## triclinic ZrCd2Na2O5 (P-1)
HSE06 results
magnetic moment: 0.0 μB/atom

## BeAl2Ge2As4 (Pc)
r2SCAN+rVV10 results
volume: 21 Å³/atom

## MnV2N3 (Amm2)
PBEsol results
largest atomic moment: 2.11 μB
magnetisation: 0.00 T
size of the spin polarisation at Fermi level: 0.00 %
lead of parallel spins over the best other order: -44 meV per magnetic atom

## Ca3As2 (P-3m1)
r2SCAN+rVV10 results
density: 3.21 g/cm³
cohesive energy: 3.91 eV/atom
expt.: Ca3As2 (phase not stated): density 3.031 g/cm³ (298 K)

## trigonal ZnAg2Tc (P-31m)
r2SCAN results
formation energy: 0.0 eV/atom

## orthorhombic RuIn2O6 (P212121)
r2SCAN results
formation energy: -1.4 eV/atom

## triclinic V3CrO7 (P-1)
r2SCAN+U results
bulk modulus: 219 GPa

## tetragonal Bi2Cr2Ca (I4/mmm)
r2SCAN results
magnetic moment: 0.1 μB/atom

## monoclinic Bi2Ag4Mg (C2/m)
r2SCAN+rVV10 results
formation energy: 0.0 eV/atom

## LiNbO3-type InFeO3 (R3c)
r2SCAN+U results
shear modulus: 78 GPa
Young's modulus: 206 GPa

## monoclinic NiTeO4 (P21/c)
r2SCAN+U results
density: 6.29 g/cm³
energy above competing phases: -55 meV/atom

## ScMoO3 (R-3)
derived from the RPA on the spins' coupling (on r2SCAN+U's orbitals) results
lead of the best antiparallel order over parallel spins by the RPA: 256 meV per magnetic atom

## hexagonal HfFeMnN3 (P63mc)
r2SCAN results
volume: 12 Å³/atom

## orthorhombic Cu4CaO3 (Ima2)
r2SCAN results
volume: 13 Å³/atom

## monoclinic TcBi3O7 (P21)
r2SCAN results
volume: 14 Å³/atom

## Ti4MoNi3 (Cmcm), (310) surface
PBEsol results
surface energy: 2.2 J/m2

## tetragonal NiRbO2 (I-42d)
r2SCAN results
largest atomic moment: 1.64 μB
magnetisation: 0.00 T
lead of parallel spins over the best other order: -237 meV per magnetic atom

## orthorhombic Zn2Ag2S3 (F222)
r2SCAN+rVV10 results
volume: 20 Å³/atom

## orthorhombic Pd2S (P21212)
r2SCAN+rVV10 results
volume: 17 Å³/atom

## tetragonal Al2O3 (I4/m)
DD-r2SCANH results
calculated band gap: 8.7 eV
expt.: Al2O3 (α, R-3c): band gap 8.8 eV (direct)

## monoclinic HgAs2S4 (P21/c)
r2SCAN results
mass that the first step takes up as O2: 10.0 %

## orthorhombic MgGeO3 (C2221)
r2SCAN results
shear modulus: 25 GPa
Young's modulus: 66 GPa

## CuCoScF7 (P21/c)
r2SCAN+U results
density: 4.05 g/cm³
energy above competing phases: 24 meV/atom

## hexagonal Fe6Ba2O11 (P-6)
r2SCAN+U results
largest atomic moment: 3.65 μB
magnetisation: 0.00 T
lead of parallel spins over the best other order: -276 meV per magnetic atom

## orthorhombic Sc2MnBaS5 (Amm2)
r2SCAN results
largest atomic moment: 4.19 μB
magnetisation: 0.00 T
lead of parallel spins over the best other order: -167 meV per magnetic atom

## Sr12Co5FeGa6As6O18 (C222)
PBEsol results
remark: the magnetic order is undecided
magnetic moment: 0.0 μB/atom

## orthorhombic Fe2NiSiO6 (Pna21)
r2SCAN+U results
largest atomic moment: 3.78 μB
magnetisation: 0.22 T
lead of parallel spins over the best other order: -168 meV per magnetic atom

## Ni2Pd3 (P-3m1)
r2SCAN results
largest atomic moment: 1.04 μB
magnetisation: 0.49 T
size of the spin polarisation at Fermi level: 67 %
lead of parallel spins over the best other order: 6 meV per magnetic atom

## tetragonal ZrBi2O5 (P42)
r2SCAN+rVV10 results
magnetic moment: 0.0 μB/atom

## tetragonal ZrBa3O5 (P4/ncc)
r2SCAN results
formation energy: -3.1 eV/atom

## monoclinic Zr3PbO2 (Pc)
r2SCAN+rVV10 results
formation energy: -2.0 eV/atom

## tetragonal GaTa3BaN (P4/nmm)
r2SCAN results
volume: 22 Å³/atom